Calculated properties

Calculations on Au-197 Mossbauer data on orthorhombic Mg5Au2In2 in No. 64 with r2SCAN yield an Au quadrupole splitting of -1.66 mm/s, a Vzz at the Au nucleus of -15.5 ×10²¹ V/m² and an Au quadrupolar asymmetry parameter ηQ of 0.22.